Simulation summary

Calculations on Al substituting for Sn in ZrSnS2Se2 (P-1) (1 in 4) with rev-vdW-DF2 (remark: doubtful: it includes the strain energy of another functional's geometry) yield a substitution energy of -1.12 eV. With HSE06, we obtain for Ag substituting for Zn in RuCu3Zn4 (P4/mmm) (1 in 16) a substitution energy of 0.71 eV. Calculations on the point defect Sn(Cu) (site 2 of 2) in enargite-type Cu₃SbS₄ (1 in 12) with PET-MAD-S 1.6 (machine-learned potential) yield a substitution energy of 0.87 eV. Calculations on the point defect W(Ni) in 2H-BaNiO₃ (1 in 6) with PBEsol yield a substitution energy of -4.67 eV. With GAM, we obtain for the point defect Ge(C) (site 1 of 3) in B₄C (Cm) (1 in 12) (remark: doubtful: it includes the strain energy of another functional's geometry) a substitution energy of 2.19 eV. With r2SCAN+rVV10, we obtain for the point defect O(N) in Ca₃WN₃ (P6₃/m) (1 in 12) (remark: doubtful: it includes the strain energy of another functional's geometry) a substitution energy of -2.02 eV. Calculations on the point defect Cd(In) in Ti₄InN (P2₁/m) (1 in 4) with BEEF-vdW (remark: doubtful: it includes the strain energy of another functional's geometry) yield a substitution energy of 0.49 eV. With r2SCAN+SOC, we obtain for the point defect Pb(In) in Mg₆InSn (P4/mmm) (1 in 8) (remark: doubtful: it includes the strain energy of another functional's geometry) a substitution energy of 0.15 eV. With r2SCAN+SOC, we obtain for La substituting for Ba in BaPt3Cu2 (P6/mmm) (1 in 6) a substitution energy of -1.24 eV. With PBEsol, we obtain for In substituting for Sn in ZnSnPSb (I212121) (1 in 8) a substitution energy of -0.09 eV. With SevenNet-l3i5 (machine-learned potential), we obtain for Sb substituting for Te (site 2 of 3) in Zn4STe3 (P3m1) (1 in 12) a substitution energy of 1.09 eV. With r2SCAN, we obtain for the point defect Pd(Ni) (next to 6 Fe and 6 Ni) in Fe₂Ni₇ (P3̄1m) (1 in 21) a substitution energy of 0.31 eV. With vdW-DF-cx, we obtain for Mn substituting for Ti in K2TiNbO6 (P4mm) (1 in 4) (remark: doubtful: it includes the strain energy of another functional's geometry) a substitution energy of 4.80 eV. Calculations on the point defect Sn(Al) in SrAl₂Te₄ (Cccm) (1 in 8) with HSE06 yield a substitution energy of 1.65 eV. With LDA, we obtain for the point defect Rb(Cs) (14-fold site) in Cs₃PtH₅ (P4/mbm) (1 in 12) (remark: doubtful: it includes the strain energy of another functional's geometry) a substitution energy of 0.20 eV. With r2SCAN+rVV10, we obtain for Ga substituting for Ge in Cu2CoGeS4 (I-42m) (1 in 4) (remark: not the ground state; doubtful: it includes the strain energy of another functional's geometry) a substitution energy of -0.95 eV. With r2SCAN+SOC, we obtain for Re substituting for Mo (next to 2 V and 6 W) in VW5Mo6 (Immm) (1 in 12) (remark: doubtful: it includes the strain energy of another functional's geometry) a substitution energy of -0.22 eV. With mBEEF, we obtain for the point defect Mn(Bi) in MgBi₂O₆ (P4₂/mnm) (1 in 8) (remark: doubtful: it includes the strain energy of another functional's geometry) a substitution energy of -1.08 eV. Calculations on the point defect In(Ge) in La₂Rh₃Ge (R3̄m) (1 in 4) with HSE06 yield a substitution energy of 0.84 eV. With TM, we obtain for the point defect Fe(Ca) in powellite (CaMoO₄) (1 in 4) (remark: doubtful: it includes the strain energy of another functional's geometry) a substitution energy of 6.13 eV. With r2SCAN, we obtain for the point defect Cl(S) (site 1 of 2) in Y₄CS₃ (I4/mmm) (1 in 12) a substitution energy of 1.33 eV. With LDA, we obtain for the point defect Au(Pb) (site 3 of 3) in Pb₃Hf₂SnO₉ (P3m1) (1 in 9) (remark: doubtful: it includes the strain energy of another functional's geometry) a substitution energy of 4.55 eV. Calculations on In substituting for Zn in Hf3ZnO (Cmcm) (1 in 6) with r2SCAN+rVV10 yield a substitution energy of 0.44 eV. Calculations on the point defect Al(Ti) in ilmenite NiTiO₃ (R3̄) (1 in 8) with PBEsol (remark: not the ground state) yield a substitution energy of 1.79 eV.